Computed values

At the PBE0-D3(BJ)//ωB97X-D3(BJ) level, the gas-phase dissociation Ir(CO)(PF3) → Ir(CO) + PF3 (remark: not checked against measurements) shows a bond dissociation energy at 0 K of 1.92 eV.
At the B2GP-PLYP-D3(BJ)//ωB97X-D3(BJ) level, the gas-phase dissociation SiMe3(CH2Ph) → SiMe3 + CH2Ph (remark: not checked against measurements; spin-contaminated) shows a bond dissociation energy at 0 K of 3.55 eV.
According to CCSD(T)//ωB97X-D3(BJ), gas-phase AcOH fragmenting into OAc and atomic hydrogen (parent molecule: acetic acid) (remark: not checked against measurements) has a bond dissociation energy at 0 K of 4.67 eV.
According to ωB97M-V//ωB97X-D3(BJ), the gas-phase dissociation AsH(OMe) → As(OMe) + H (remark: not checked against measurements) has a bond dissociation energy at 0 K of 2.85 eV.
At the PBE0-D3(BJ)//ωB97X-D3(BJ) level, bond scission in a free GeO(OH)<sub>2</sub> molecule to form GeO(OH) and OH (remark: not checked against measurements) shows a bond dissociation energy at 0 K of 3.73 eV.
According to B2GP-PLYP-D3(BJ)//ωB97X-D3(BJ), the gas-phase dissociation BEt2Cl → BEt2 + Cl (remark: not checked against measurements) has a bond dissociation energy at 0 K of 5.29 eV.
According to B2GP-PLYP-D3(BJ)//ωB97X-D3(BJ), the gas-phase dissociation TaCl5(NMe3) → TaCl5 + NMe3 (remark: not checked against measurements) has a bond dissociation energy at 0 K of 1.22 eV.
According to PBE0-D3(BJ)//ωB97X-D3(BJ), the gas-phase dissociation Rh(MeCp)(cod) → Rh(MeCp) + cod (cod: 1,5-cyclooctadiene) (remark: not checked against measurements) has a bond dissociation energy at 0 K of 3.68 eV.
According to B2GP-PLYP-D3(BJ)//ωB97X-D3(BJ), bond scission in a free AlCl(OH) molecule to form AlCl and OH (remark: not checked against measurements) has a bond dissociation energy at 0 K of 3.42 eV.
At the ωB97M-V//ωB97X-D3(BJ) level, the gas-phase dissociation SnH3Br → SnH3 + Br (remark: not checked against measurements) shows a bond dissociation energy at 0 K of 3.33 eV.
At the PBE0-D3(BJ)//ωB97X-D3(BJ) level, the gas-phase dissociation Zr(NH2)3(NMe2) → Zr(NH2)2(NMe2) + NH2 (remark: not checked against measurements) shows a bond dissociation energy at 0 K of 4.07 eV.
At the B2GP-PLYP-D3(BJ)//ωB97X-D3(BJ) level, the gas-phase dissociation (SiH2O)3 → H5O3Si3 (SMILES O1[SiH]O[SiH2]O[SiH2]1) + H (parent molecule: cyclotrisiloxane) (remark: not checked against measurements) shows a bond dissociation energy at 0 K of 3.94 eV.